Relaxed structures from a DFT study of the reaction Si-O + H2S → Si-SH + H-O of one molecule with one Si-O bond in amorphous silicon oxycarbide with 9% C and no H (modelled as Si42C10O64)

They can include metastable forms, forms that only their symmetry keeps from distorting, and reference structures, such as a clean host or a free molecule. Many lattices were held, and may come from another functional. Learned potentials proposed many of the starting structures, and made any amorphous part.

A cell of the film with the gas or its products, at a minimum along the reaction's path (10 C, 2 H, 64 O, 1 S and 42 Si atoms), relaxed in r2SCAN+rVV10:
119
Lattice="11.5211 0.0333 0.2848 0.0338 11.5168 0.5109 0.2905 0.5199 11.7174" pbc="T T T"
O 0.179 8.775 0.437
Si 10.996 0.669 0.562
Si 7.856 7.345 0.6
O 4.804 2.601 0.807
C 4.225 5.456 0.824
O 9.662 1.283 1.283
O 1.553 4.396 1.364
O 11.29 6.372 1.396
Si 0.346 3.269 1.458
O 6.9 4.427 1.465
O 6.559 7.002 1.52
O 2.664 1.191 1.568
Si 9.909 5.533 1.578
O 8.713 8.354 1.559
Si 5.813 5.621 1.826
O 10.402 4.032 1.917
Si 0.455 9.235 1.961
Si 3.922 2.108 2.068
Si 2.874 5.065 2.095
C 0.197 11.065 2.139
S 5.866 10.144 2.232
O 7.358 1.414 2.328
H 5.832 8.809 2.328
Si 1.424 0.598 2.488
O 1.912 8.786 2.491
Si 8.856 0.991 2.634
H 4.568 10.25 2.551
O 9.205 6.188 2.879
O 4.814 1.127 2.994
C 0.694 2.259 3.043
O 2.504 6.378 3.018
C 3.506 3.62 3.12
Si 9.138 7.82 3.061
O 5.47 5.558 3.407
Si 6.274 1.58 3.501
O 8.999 10.928 3.542
C 10.686 8.63 3.584
Si 2.377 7.85 3.736
Si 10.507 10.437 3.805
O 6.25 3.136 3.855
O 9.499 1.677 3.958
Si 2.028 3.141 4.061
Si 5.028 4.141 4.086
O 2.117 11.136 4.143
O 8.033 7.989 4.218
O 3.806 8.477 4.223
Si 10.837 2.306 4.59
O 1.334 4.498 4.651
O 6.749 0.785 4.786
O 10.369 3.795 5.065
O 11.233 10.774 5.233
O 2.497 2.136 5.262
Si 11.109 7.946 5.314
C 1.341 8.366 5.302
Si 1.283 10.282 5.277
O 10.937 6.328 5.376
O 5.82 7.679 5.589
Si 7.306 8.245 5.618
O 4.975 4.253 5.692
Si 11.433 4.835 5.678
O 3.531 6.409 5.651
Si 4.253 7.891 5.669
O 7.292 9.828 5.879
O 11.505 1.655 5.959
Si 1.494 1.298 6.224
Si 6.499 11.142 6.341
O 4.9 10.837 6.37
Si 4.102 5.219 6.61
O 10.254 8.53 6.601
C 1.862 11.003 6.843
O 7.978 7.513 6.893
O 0.196 4.5 6.965
O 2.89 4.354 7.189
Si 1.794 7.996 7.162
C 3.603 8.563 7.33
Si 3.643 10.494 7.342
O 4.945 6.006 7.742
O 7.127 11.641 7.735
O 1.779 1.705 7.775
Si 1.503 4.875 7.845
O 1.569 6.506 7.782
Si 9.142 8.224 7.769
O 0.799 8.895 8.147
Si 0.845 10.498 8.351
Si 4.57 7.406 8.492
O 8.62 9.583 8.496
O 3.904 11.502 8.644
Si 2.59 0.731 8.837
O 10.982 11.363 8.843
O 9.604 7.178 8.914
O 5.917 8.149 8.997
Si 7.757 10.876 9.008
O 1.491 4.132 9.267
Si 10.221 0.729 9.514
O 10.387 2.357 9.476
O 1.695 10.94 9.684
O 3.792 6.885 9.819
O 6.454 10.507 9.924
O 8.698 11.86 9.871
O 10.643 4.985 9.98
O 2.775 1.722 10.079
Si 10.193 6.523 10.269
Si 2.13 3.2 10.436
Si 6.151 8.995 10.375
Si 10.46 3.507 10.648
O 11.534 7.404 10.615
O 3.511 4.045 10.769
O 6.4 4.672 10.832
O 7.571 8.556 11
O 8.917 3.631 11.302
O 4.876 8.662 11.344
Si 3.906 7.324 11.384
C 0.517 2.888 11.5
Si 4.898 4.417 11.548
O 10.86 11.848 11.483
Si 7.861 4.819 11.68
Si 0.762 7.767 11.697
C 9.065 6.343 11.771
O 2.36 7.61 11.757

A cell of the film with the gas or its products, at a minimum along the reaction's path (10 C, 2 H, 64 O, 1 S and 42 Si atoms), relaxed in r2SCAN+rVV10:
119
Lattice="11.5211 0.0333 0.2848 0.0338 11.5168 0.5109 0.2905 0.5199 11.7174" pbc="T T T"
O 0.185 8.755 0.455
Si 10.994 0.649 0.585
Si 7.845 7.335 0.621
O 4.809 2.568 0.834
C 4.223 5.435 0.843
H 5.804 11.38 1.215
O 9.655 1.258 1.304
O 1.548 4.379 1.387
O 11.282 6.353 1.416
Si 0.341 3.253 1.48
O 6.891 4.425 1.488
O 6.547 7.012 1.547
O 2.661 1.171 1.586
Si 9.9 5.516 1.6
O 8.739 8.327 1.563
S 5.978 10.154 1.732
Si 5.81 5.626 1.848
O 10.395 4.015 1.939
Si 0.457 9.215 1.979
H 4.663 9.988 1.954
Si 3.919 2.083 2.096
Si 2.872 5.047 2.113
C 0.196 11.046 2.16
O 7.352 1.38 2.347
Si 1.422 0.58 2.509
O 1.919 8.773 2.505
Si 8.855 0.971 2.66
O 9.2 6.169 2.904
O 4.807 1.093 3.02
O 2.506 6.363 3.035
C 0.691 2.241 3.063
C 3.504 3.599 3.138
Si 9.138 7.803 3.073
O 5.464 5.542 3.427
Si 6.267 1.555 3.52
C 10.689 8.61 3.602
O 8.999 10.909 3.57
Si 2.389 7.838 3.751
Si 10.509 10.416 3.826
O 6.246 3.112 3.866
O 9.494 1.664 3.98
Si 2.026 3.122 4.081
Si 5.027 4.121 4.099
O 8.028 7.989 4.223
O 3.822 8.465 4.232
O 2.115 11.122 4.166
Si 10.835 2.289 4.612
O 1.335 4.481 4.671
O 6.75 0.76 4.801
O 10.37 3.778 5.088
O 2.494 2.118 5.283
Si 11.117 7.927 5.33
C 1.349 8.35 5.317
Si 1.284 10.265 5.297
O 11.232 10.754 5.254
O 10.942 6.311 5.397
O 5.824 7.653 5.611
Si 7.308 8.225 5.63
O 4.971 4.229 5.706
Si 11.435 4.817 5.7
O 3.532 6.392 5.664
Si 4.258 7.873 5.682
O 7.281 9.808 5.896
O 11.501 1.635 5.98
Si 1.491 1.28 6.245
O 4.9 10.828 6.398
Si 6.5 11.125 6.365
Si 4.101 5.199 6.622
O 10.265 8.511 6.62
O 7.99 7.491 6.898
C 1.86 10.985 6.865
O 0.197 4.48 6.987
O 2.889 4.336 7.205
Si 1.798 7.979 7.178
C 3.606 8.543 7.345
Si 3.642 10.475 7.365
O 1.773 1.688 7.797
O 4.947 5.984 7.752
O 1.57 6.488 7.796
Si 9.148 8.2 7.782
O 7.14 11.627 7.753
Si 1.505 4.858 7.865
O 0.802 8.875 8.165
Si 0.842 10.478 8.371
Si 4.571 7.381 8.506
O 8.623 9.56 8.505
O 3.899 11.484 8.669
Si 2.583 0.713 8.858
O 9.603 7.153 8.928
O 10.977 11.343 8.864
O 5.917 8.12 9.015
Si 7.76 10.848 9.023
O 1.496 4.119 9.29
Si 10.217 0.704 9.538
O 10.374 2.334 9.501
O 1.688 10.922 9.706
O 3.785 6.848 9.826
O 6.448 10.478 9.927
O 8.695 11.825 9.903
O 10.635 4.963 10.004
O 2.771 1.702 10.101
Si 10.183 6.502 10.29
Si 6.148 8.969 10.395
Si 2.126 3.181 10.46
O 11.524 7.384 10.634
Si 10.45 3.486 10.673
O 3.509 4.017 10.805
O 6.396 4.642 10.856
O 7.573 8.519 11
O 8.909 3.61 11.331
O 4.86 8.63 11.345
Si 3.897 7.289 11.391
C 0.511 2.869 11.522
O 10.858 11.826 11.506
Si 4.898 4.392 11.579
Si 7.856 4.805 11.706
Si 0.755 7.744 11.716
C 9.055 6.326 11.793
O 2.352 7.577 11.768

A cell of the film with the gas or its products, at a minimum along the reaction's path (10 C, 2 H, 64 O, 1 S and 42 Si atoms), relaxed in r2SCAN+rVV10:
119
Lattice="11.5211 0.0333 0.2848 0.0338 11.5168 0.5109 0.2905 0.5199 11.7174" pbc="T T T"
O 0.324 8.673 0.513
Si 11.028 0.647 0.637
Si 7.821 7.391 0.575
O 4.759 2.575 0.805
C 4.105 5.432 0.873
H 4.387 8.545 1.082
O 9.685 1.238 1.348
O 6.383 7.098 1.312
O 6.769 4.469 1.482
O 11.017 6.376 1.492
O 2.642 1.183 1.618
Si 0.276 3.255 1.58
O 1.448 4.404 1.588
O 8.678 8.297 1.629
Si 9.708 5.448 1.662
Si 5.713 5.706 1.794
O 10.297 3.977 2.005
Si 0.501 9.183 2.031
Si 3.912 2.092 2.092
Si 2.828 5.039 2.213
C 0.22 11.018 2.199
O 7.405 1.445 2.308
Si 1.428 0.567 2.554
Si 8.876 0.969 2.703
O 1.928 8.8 2.662
O 4.854 1.094 2.941
O 9.013 6.114 2.966
C 0.691 2.213 3.13
O 2.548 6.385 3.128
Si 9.124 7.757 3.116
C 3.529 3.593 3.181
Si 6.285 1.624 3.445
O 5.443 5.619 3.395
C 10.706 8.572 3.61
O 9.021 10.904 3.617
O 6.244 3.159 3.879
Si 2.459 7.857 3.859
Si 10.529 10.384 3.867
O 9.509 1.654 4.034
Si 2.064 3.081 4.124
Si 5.049 4.2 4.121
O 2.142 11.144 4.223
O 8.059 8.018 4.288
O 3.885 8.509 4.326
O 6.771 0.76 4.662
Si 10.855 2.251 4.688
O 1.412 4.443 4.723
O 10.421 3.746 5.172
O 2.541 2.107 5.341
O 11.052 6.255 5.275
Si 11.216 7.867 5.297
O 11.266 10.709 5.301
C 1.417 8.354 5.391
Si 1.336 10.268 5.357
O 5.861 7.623 5.64
O 5.04 4.378 5.733
Si 11.51 4.793 5.723
Si 7.316 8.255 5.673
O 3.551 6.474 5.813
Si 4.316 7.933 5.787
O 7.254 9.831 5.898
O 11.541 1.604 6.049
Si 1.538 1.279 6.311
Si 6.65 11.238 6.344
O 10.351 8.329 6.591
O 5.059 11.021 6.613
Si 4.206 5.301 6.743
O 7.677 0.322 6.913
C 1.95 11.001 6.925
O 0.282 4.54 7.017
O 7.96 7.584 6.985
O 3.015 4.412 7.348
Si 1.866 8.015 7.254
C 3.709 8.635 7.455
Si 3.756 10.564 7.476
Si 9.257 8.146 7.764
O 1.82 1.71 7.859
Si 1.576 4.903 7.927
O 5.048 6.122 7.878
O 1.622 6.534 7.886
O 0.835 8.903 8.216
O 9.064 9.632 8.371
Si 0.914 10.503 8.421
Si 4.608 7.482 8.705
Si 8.163 10.942 8.684
O 3.948 11.546 8.816
O 9.509 7.026 8.896
O 11.098 11.448 8.879
Si 2.595 0.746 8.952
O 6.715 10.409 9.138
O 1.45 4.107 9.313
Si 10.314 0.757 9.572
O 10.404 2.385 9.576
O 5.776 8.168 9.593
O 1.732 10.929 9.775
O 3.665 6.873 9.868
O 8.813 11.837 9.855
O 10.639 4.997 10.139
O 2.725 1.727 10.207
Si 10.037 6.496 10.325
Si 6.528 9.395 10.364
Si 2.065 3.213 10.518
O 11.194 7.578 10.686
Si 10.42 3.512 10.772
O 3.433 4.071 10.829
O 6.311 4.65 10.847
O 7.893 8.708 10.911
O 8.844 3.617 11.369
Si 3.515 7.151 11.46
H 5.588 11.083 11.511
O 10.93 11.839 11.536
C 0.488 2.902 11.604
Si 4.827 4.416 11.592
O 1.926 6.919 11.605
O 6.215 10.361 11.639
Si 7.755 4.804 11.709
Si 0.527 7.656 11.749
C 8.916 6.3 11.813
S 3.728 9.205 11.863

A cell of the film after the reaction (10 C, 2 H, 64 O, 1 S and 42 Si atoms), relaxed in r2SCAN+rVV10:
119
Lattice="11.5211 0.0333 0.2848 0.0338 11.5168 0.5109 0.2905 0.5199 11.7174" pbc="T T T"
S 4.181 8.45 0.486
O 0.29 8.737 0.491
Si 11.024 0.646 0.638
Si 7.744 7.453 0.615
O 4.789 2.505 0.829
C 4.175 5.332 0.909
O 9.675 1.236 1.339
O 6.854 4.421 1.504
O 11.058 6.396 1.482
O 6.423 7.026 1.475
O 2.63 1.171 1.615
Si 0.284 3.261 1.564
O 1.477 4.392 1.553
Si 9.729 5.491 1.634
O 8.665 8.325 1.648
Si 5.767 5.613 1.866
O 10.312 4.009 1.953
Si 0.489 9.195 2.027
Si 3.916 2.043 2.108
Si 2.854 5.002 2.219
C 0.21 11.022 2.206
O 7.38 1.414 2.3
Si 1.415 0.568 2.553
O 1.94 8.76 2.582
Si 8.859 0.962 2.691
O 4.83 1.036 2.977
O 9.042 6.125 2.952
C 0.676 2.217 3.124
O 2.581 6.355 3.124
Si 9.117 7.765 3.122
C 3.528 3.549 3.198
Si 6.275 1.55 3.46
O 5.473 5.528 3.456
C 10.704 8.576 3.6
O 9.014 10.897 3.609
Si 2.475 7.845 3.813
O 6.227 3.074 3.937
Si 10.52 10.385 3.868
O 9.493 1.657 4.016
Si 2.05 3.065 4.128
Si 5.04 4.123 4.175
O 2.133 11.131 4.209
O 8.063 7.979 4.313
O 3.897 8.482 4.312
O 6.803 0.663 4.642
Si 10.837 2.249 4.68
O 1.402 4.429 4.728
O 10.405 3.741 5.17
O 2.522 2.087 5.344
O 11.052 6.246 5.264
Si 11.217 7.857 5.271
C 1.416 8.343 5.348
Si 1.327 10.256 5.343
O 11.258 10.707 5.3
Si 11.498 4.784 5.723
O 5.863 7.605 5.685
Si 7.332 8.206 5.709
O 5.033 4.326 5.784
O 3.558 6.44 5.8
Si 4.31 7.904 5.779
O 7.306 9.778 5.949
O 11.521 1.595 6.04
Si 1.514 1.263 6.307
Si 6.683 11.185 6.364
O 10.354 8.329 6.561
O 5.081 10.965 6.597
Si 4.182 5.275 6.758
C 1.941 10.987 6.908
O 0.256 4.531 7.022
O 7.995 7.526 7.01
Si 1.846 8.003 7.218
O 2.979 4.381 7.331
C 3.666 8.617 7.429
Si 3.751 10.547 7.439
O 7.749 11.811 7.427
Si 9.291 8.136 7.759
O 1.793 1.687 7.857
Si 1.557 4.89 7.924
O 4.975 6.101 7.923
O 1.62 6.522 7.864
O 0.81 8.888 8.181
O 9.121 9.61 8.392
Si 0.919 10.482 8.41
Si 4.539 7.49 8.705
Si 8.182 10.893 8.693
O 3.949 11.553 8.761
Si 2.601 0.729 8.931
O 9.595 7.051 8.909
O 11.117 11.443 8.89
O 6.743 10.352 9.09
O 1.468 4.114 9.327
O 5.684 8.261 9.52
Si 10.316 0.748 9.574
O 10.4 2.378 9.576
O 1.767 10.885 9.759
O 3.628 6.921 9.933
O 8.82 11.808 9.866
O 2.727 1.705 10.188
O 10.658 4.993 10.15
Si 10.106 6.509 10.333
Si 6.224 9.555 10.416
Si 2.083 3.193 10.516
O 11.364 7.491 10.68
H 5.92 11.723 10.677
Si 10.442 3.505 10.771
O 3.467 4.027 10.839
O 6.339 4.611 10.868
O 7.554 8.94 11.148
O 5.68 10.933 11.182
O 8.879 3.639 11.378
Si 3.668 7.12 11.543
O 10.942 11.836 11.535
C 0.499 2.888 11.599
Si 4.864 4.343 11.616
H 3.517 9.71 11.605
Si 7.79 4.819 11.706
C 8.912 6.383 11.778
Si 0.604 7.699 11.78
O 2.098 7.167 11.859

A cell of the film with the gas or its products, at a minimum along the reaction's path (10 C, 2 H, 64 O, 1 S and 42 Si atoms), relaxed in r2SCAN+rVV10:
119
Lattice="11.4653 -0.0098 0.0348 -0.0104 11.7536 -0.1837 0.0364 -0.1831 11.8966" pbc="T T T"
Si 0.881 6.205 -0.09
O 1.09 7.814 -0.045
Si 8.145 8.523 0.091
Si 5.326 9.399 0.226
O 3.373 0.546 0.264
Si 2.559 3.89 0.299
O 0.186 10.27 0.413
O 9.272 5.352 0.503
Si 5.586 3.875 0.564
O 1.136 3.269 0.798
Si 8.726 3.885 0.924
C 9.805 8.185 0.93
O 3.933 9.165 1.074
C 6.929 9.428 1.186
Si 9.999 6.4 1.512
C 7.886 1.079 1.645
C 3.905 3.862 1.562
C 0.286 5.816 1.645
C 7.039 4.006 1.749
Si 3.151 0.133 1.827
O 4.136 6.714 1.905
Si 0.378 10.812 1.914
O 11.184 0.524 2.032
Si 0.176 3.896 1.972
Si 7.505 11.094 1.98
C 9.949 3.168 2.096
O 1.968 10.896 2.108
O 9.092 10.737 2.178
O 4.561 11.344 2.188
Si 9.791 1.296 2.341
Si 3.765 8.223 2.386
O 6.81 6.786 2.454
Si 9.646 9.235 2.495
O 2.849 1.48 2.625
Si 6.969 2.4 2.703
Si 3.908 5.333 2.72
Si 6.88 8.38 2.704
O 2.168 8.048 2.833
Si 3.916 2.621 2.998
O 9.369 6.14 3.004
O 11.152 9.692 2.973
O 5.436 2.048 3.149
Si 6.749 5.296 3.1
Si 1.247 6.659 3.096
O 0.848 3.489 3.419
O 8.397 8.649 3.397
C 5.253 8.881 3.515
Si 5.184 10.712 3.536
O 6.743 11.212 3.456
O 5.233 4.945 3.56
Si 9.43 3.078 3.914
C 2.507 5.615 3.944
O 9.864 1.487 4.018
O 7.806 2.841 4.045
O 0.06 6.713 4.248
H 0.663 1.262 4.428
O 3.271 3.096 4.442
Si 1.901 3.995 4.548
Si 10.1 5.942 4.454
O 7.439 5.359 4.572
O 10.039 4.317 4.771
O 4.209 11.15 4.762
O 4.618 6.898 5.101
Si 5.513 8.201 5.21
H 2.215 0.661 5.384
Si 3.103 6.534 5.434
S 0.889 0.515 5.516
O 9.354 6.663 5.679
O 6.98 7.714 5.674
Si 7.773 6.313 5.832
O 2.186 7.842 5.853
O 1.153 4.076 6
Si 4.187 10.569 6.283
O 5.015 9.187 6.37
O 3.4 5.694 6.802
O 2.73 10.223 6.897
O 5.068 -0.11 7.248
O 7.52 5.528 7.206
Si 2.018 8.784 7.198
Si 0.917 4.393 7.578
O 0.501 9.108 7.667
O 1.279 5.935 8.025
O 10.856 4.48 8.171
Si 2.853 6.293 8.215
O 2.867 7.915 8.339
O 1.933 3.424 8.411
O 10.324 7.24 8.487
Si 5.833 -0.019 8.64
O 9.516 9.985 8.582
O 6.66 1.364 8.665
Si 10.695 8.814 8.692
O 4.599 2.992 8.815
Si 7.486 5.28 8.8
O 6.902 10.554 8.753
O 7.032 3.806 9.228
Si 10.453 5.752 9.178
Si 3.251 3.699 9.325
O 3.491 5.337 9.347
O 6.391 6.329 9.381
Si 6.026 2.6 9.505
O 8.91 5.449 9.526
Si 8.293 10.457 9.606
O 4.589 0.136 9.693
O 11.122 8.909 10.229
O 11.378 5.727 10.554
O 8.285 9.204 10.627
O 8.329 0.094 10.719
O 3.04 3.03 10.793
Si 6.105 6.526 10.96
O 5.262 7.916 11.117
Si 4.788 0.402 11.282
C 5.932 1.992 11.345
O 8.652 2.69 11.523
O 5.566 5.08 11.538
O 5.466 10.705 11.477
Si 7.748 1.323 11.694
O 2.323 5.253 11.717
O 7.517 6.899 11.665
Si 11.319 8.631 11.782

A cell of the film with the gas or its products, at a minimum along the reaction's path (10 C, 2 H, 64 O, 1 S and 42 Si atoms), relaxed in r2SCAN+rVV10:
119
Lattice="11.4653 -0.0098 0.0348 -0.0104 11.7536 -0.1837 0.0364 -0.1831 11.8966" pbc="T T T"
O 1.126 7.809 -0.095
Si 8.178 8.526 0.052
O 3.405 0.544 0.221
Si 5.361 9.398 0.187
Si 2.604 3.888 0.266
O 0.235 10.263 0.347
Si 5.626 3.872 0.53
O 9.31 5.351 0.461
O 1.179 3.267 0.756
Si 8.765 3.884 0.886
C 9.844 8.186 0.886
O 3.968 9.163 1.035
C 6.965 9.43 1.15
C 3.95 3.858 1.529
Si 10.037 6.399 1.469
C 7.929 1.079 1.61
C 0.323 5.814 1.602
C 7.08 4.006 1.716
Si 3.188 0.137 1.786
Si 0.415 10.813 1.841
Si 0.22 3.892 1.932
O 4.175 6.712 1.869
Si 7.54 11.097 1.945
O 11.217 0.519 1.962
C 9.992 3.168 2.057
O 9.127 10.737 2.147
O 1.998 10.905 2.073
O 4.599 11.343 2.14
Si 9.839 1.3 2.303
Si 3.803 8.22 2.347
O 6.847 6.788 2.421
Si 9.684 9.236 2.451
O 2.893 1.482 2.584
Si 7.016 2.4 2.671
Si 3.947 5.33 2.685
Si 6.917 8.383 2.668
O 2.205 8.046 2.794
O 11.192 9.709 2.924
Si 3.961 2.617 2.967
O 9.403 6.139 2.96
O 5.484 2.048 3.121
Si 6.787 5.298 3.065
Si 1.284 6.655 3.053
O 0.888 3.483 3.376
O 8.438 8.648 3.358
O 6.774 11.215 3.42
O 5.272 4.945 3.526
C 5.289 8.885 3.477
Si 5.214 10.716 3.495
Si 9.49 3.081 3.874
C 2.539 5.609 3.903
O 9.948 1.493 3.986
O 7.867 2.829 4.01
O 0.093 6.724 4.201
O 3.313 3.094 4.406
Si 10.134 5.951 4.411
Si 1.94 3.984 4.505
O 7.475 5.361 4.539
O 10.082 4.327 4.733
O 4.221 11.152 4.706
O 4.64 6.904 5.048
Si 5.534 8.205 5.174
Si 3.13 6.53 5.39
O 9.385 6.679 5.631
O 7 7.716 5.647
Si 7.806 6.319 5.797
O 2.203 7.837 5.801
O 1.202 4.043 5.957
H 10.645 0.977 6.17
Si 4.186 10.576 6.227
O 5.011 9.191 6.325
O 3.436 5.703 6.762
O 2.716 10.229 6.821
Si 2.023 8.778 7.142
O 5.065 -0.112 7.208
H 0.738 0.461 7.169
O 7.569 5.532 7.172
S 11.141 1.253 7.39
Si 0.93 4.328 7.538
O 0.505 9.116 7.601
O 1.293 5.887 7.965
O 10.871 4.457 8.139
Si 2.854 6.281 8.168
O 2.849 7.907 8.294
O 1.977 3.402 8.385
O 10.364 7.225 8.433
O 9.521 9.958 8.53
Si 5.848 -0.019 8.592
O 6.679 1.362 8.611
Si 10.71 8.802 8.639
O 6.919 10.555 8.708
O 4.644 3.012 8.781
Si 7.53 5.278 8.766
Si 10.494 5.741 9.135
O 7.087 3.797 9.186
Si 3.29 3.705 9.294
O 3.507 5.345 9.309
O 6.428 6.32 9.345
Si 6.069 2.601 9.464
O 8.95 5.457 9.5
Si 8.312 10.454 9.559
O 4.611 0.141 9.654
O 11.149 8.898 10.174
O 11.423 5.719 10.51
O 8.307 9.207 10.588
O 8.357 0.091 10.674
O 3.09 3.031 10.761
Si 6.143 6.522 10.924
O 5.3 7.913 11.079
Si 4.823 0.401 11.242
C 5.973 1.989 11.305
O 5.499 10.701 11.432
O 8.692 2.687 11.487
O 5.606 5.076 11.502
O 7.553 6.899 11.631
Si 7.787 1.32 11.655
O 2.368 5.253 11.688
Si 11.354 8.621 11.725
Si 0.958 6.016 11.765

A cell of the film with the gas or its products, at a minimum along the reaction's path (10 C, 2 H, 64 O, 1 S and 42 Si atoms), relaxed in r2SCAN+rVV10:
119
Lattice="11.4653 -0.0098 0.0348 -0.0104 11.7536 -0.1837 0.0364 -0.1831 11.8966" pbc="T T T"
Si 11.247 8.782 -0.075
Si 0.789 6.231 0
O 1.069 7.833 0.131
Si 8.223 8.641 0.142
O 0.071 10.343 0.162
O 3.537 0.853 0.309
Si 2.525 3.964 0.346
Si 5.454 9.551 0.27
Si 5.564 4.037 0.607
O 9.141 5.47 0.607
O 1.138 3.261 0.847
Si 8.677 3.977 1.009
C 9.832 8.237 1.036
O 4.107 9.348 1.156
C 7.031 9.515 1.24
O 11.079 0.8 1.523
C 7.84 1.169 1.544
Si 0.318 11.146 1.514
C 3.867 4.069 1.609
O 1.909 11.234 1.642
C 0.158 5.708 1.689
Si 9.922 6.424 1.664
Si 3.227 0.395 1.819
C 6.985 4.087 1.822
Si 7.56 11.201 1.914
Si 0.116 3.836 2.012
O 3.981 7.028 2.049
O 9.156 10.868 2.073
Si 9.695 1.324 2.185
C 9.861 3.2 2.177
O 4.505 11.475 2.319
Si 9.846 9.405 2.518
O 6.946 6.919 2.563
Si 4.122 8.553 2.577
O 2.818 1.657 2.692
Si 6.903 2.422 2.678
Si 3.8 5.579 2.751
Si 7.121 8.524 2.799
H 2.238 10.168 2.81
O 11.264 10.23 2.811
Si 3.875 2.824 3.036
O 5.357 2.166 3.123
Si 6.706 5.402 3.127
O 9.345 6.058 3.174
Si 0.766 6.423 3.301
O 0.1 7.93 3.284
O 6.842 11.487 3.389
O 0.825 3.497 3.469
H 0.725 8.652 3.512
O 8.625 8.829 3.479
O 5.155 5.259 3.578
C 5.604 9.1 3.614
Si 5.327 10.93 3.609
S 2.565 9.299 3.782
O 9.868 1.292 3.865
Si 9.336 2.849 3.961
C 2.382 5.796 3.962
O 7.724 2.624 4.062
O 3.275 3.328 4.472
Si 1.832 4.112 4.592
O 7.358 5.236 4.612
O 11.436 5.828 4.648
Si 9.865 5.574 4.663
O 4.429 11.37 4.873
O 9.752 3.977 5.02
O 4.326 7.344 4.973
Si 5.535 8.342 5.261
Si 2.964 6.688 5.469
O 9.202 6.454 5.833
O 6.844 7.563 5.757
Si 7.611 6.166 5.914
O 1.934 7.833 6.045
O 1.228 4.014 6.103
Si 4.272 10.692 6.341
O 5.166 9.348 6.449
O 3.512 5.868 6.78
O 2.8 10.257 6.877
O 7.288 5.379 7.26
Si 2.041 8.874 7.311
O 5.064 0.025 7.369
Si 0.965 4.428 7.652
O 0.578 9.295 7.847
O 1.376 5.958 8.063
O 10.901 4.543 8.225
Si 2.938 6.367 8.23
O 10.41 7.28 8.333
O 2.932 7.991 8.404
O 1.955 3.463 8.52
O 9.592 10.057 8.641
Si 5.907 0.086 8.705
O 6.718 1.482 8.717
Si 10.719 8.837 8.719
O 4.627 3.061 8.838
O 6.984 10.658 8.782
Si 7.442 5.354 8.861
Si 10.468 5.849 9.163
Si 3.293 3.772 9.384
O 7.046 3.92 9.427
O 3.572 5.402 9.357
O 6.381 6.448 9.414
O 8.904 5.613 9.46
Si 6.042 2.698 9.557
Si 8.373 10.58 9.642
O 4.687 0.211 9.784
O 11.032 8.643 10.264
O 11.313 5.832 10.598
O 8.407 0.261 10.677
O 8.367 9.379 10.716
O 3.112 3.128 10.864
Si 6.14 6.691 10.993
O 5.335 8.107 11.123
Si 4.928 0.573 11.337
C 5.975 2.15 11.365
Si 7.784 1.472 11.648
O 8.687 2.841 11.559
O 5.578 5.281 11.638
O 5.607 10.896 11.607
O 2.227 5.295 11.722
O 7.571 7.046 11.656

A cell of the film after the reaction (10 C, 2 H, 64 O, 1 S and 42 Si atoms), relaxed in r2SCAN+rVV10:
119
Lattice="11.4653 -0.0098 0.0348 -0.0104 11.7536 -0.1837 0.0364 -0.1831 11.8966" pbc="T T T"
Si 11.245 8.81 -0.065
Si 0.799 6.263 0.019
Si 8.228 8.647 0.141
O 1.071 7.869 0.166
Si 5.48 9.564 0.228
O 0.028 10.368 0.203
O 3.542 0.839 0.306
Si 2.525 3.985 0.354
Si 5.565 4.045 0.605
O 9.152 5.475 0.618
O 1.129 3.296 0.848
Si 8.679 3.984 1.02
C 9.832 8.246 1.045
O 4.138 9.336 1.1
C 7.035 9.526 1.232
O 11.096 0.817 1.573
C 7.831 1.185 1.552
C 3.87 4.068 1.613
Si 0.331 11.157 1.559
O 1.911 11.215 1.634
C 0.163 5.746 1.711
Si 9.918 6.434 1.68
Si 3.219 0.363 1.818
C 6.983 4.099 1.824
Si 7.545 11.218 1.915
Si 0.116 3.854 2.027
O 4.027 7.006 2.009
O 9.146 10.898 2.063
Si 9.694 1.326 2.201
C 9.861 3.21 2.193
O 4.536 11.474 2.282
H 1.807 9.115 2.41
Si 4.15 8.542 2.521
Si 9.827 9.438 2.508
O 6.963 6.927 2.562
O 2.824 1.638 2.687
Si 6.896 2.436 2.682
Si 3.812 5.581 2.748
Si 7.115 8.534 2.791
O 11.243 10.232 2.843
Si 3.868 2.811 3.031
O 5.356 2.169 3.128
Si 6.711 5.413 3.132
O 9.349 6.044 3.187
Si 0.771 6.426 3.331
O 0.039 7.916 3.393
O 6.833 11.477 3.4
O 0.833 3.503 3.475
O 8.614 8.855 3.474
S 2.49 9.229 3.55
O 5.162 5.272 3.588
C 5.589 9.092 3.603
Si 5.312 10.919 3.588
O 9.846 1.295 3.883
Si 9.325 2.853 3.974
C 2.393 5.799 3.962
O 7.711 2.642 4.069
H 0.285 8.436 4.174
O 3.277 3.32 4.469
Si 1.842 4.114 4.601
O 7.365 5.254 4.618
Si 9.874 5.563 4.674
O 11.452 5.794 4.673
O 4.368 11.314 4.839
O 9.745 3.972 5.042
O 4.347 7.348 5.026
Si 5.552 8.352 5.264
Si 2.958 6.715 5.455
O 9.224 6.468 5.832
O 6.876 7.592 5.75
Si 7.63 6.187 5.914
O 1.905 7.855 6.021
O 1.236 4.011 6.113
Si 4.277 10.696 6.334
O 5.198 9.372 6.448
O 3.467 5.873 6.772
O 2.802 10.252 6.847
O 5.066 0.047 7.342
O 7.314 5.397 7.258
Si 2.028 8.885 7.296
Si 0.962 4.436 7.657
O 0.564 9.315 7.823
O 1.355 5.974 8.073
O 10.9 4.552 8.239
Si 2.919 6.38 8.225
O 10.406 7.302 8.357
O 2.918 8.005 8.386
O 1.954 3.479 8.53
O 9.592 10.076 8.647
Si 5.901 0.102 8.69
O 6.712 1.496 8.705
Si 10.722 8.861 8.728
O 4.631 3.09 8.844
O 6.981 10.675 8.777
Si 7.462 5.356 8.859
Si 10.479 5.865 9.178
Si 3.293 3.794 9.39
O 7.067 3.919 9.416
O 3.563 5.426 9.355
O 6.395 6.443 9.406
O 8.917 5.62 9.475
Si 6.047 2.711 9.554
Si 8.367 10.594 9.644
O 4.679 0.229 9.766
O 11.079 8.684 10.265
O 11.324 5.866 10.616
O 8.402 0.271 10.683
O 8.374 9.382 10.71
O 3.109 3.153 10.869
Si 6.153 6.693 10.981
O 5.37 8.124 11.076
Si 4.924 0.58 11.326
C 5.974 2.16 11.359
O 8.688 2.85 11.569
O 5.583 5.287 11.629
O 5.633 10.908 11.569
Si 7.78 1.484 11.655
O 2.235 5.325 11.741
O 7.58 7.048 11.658
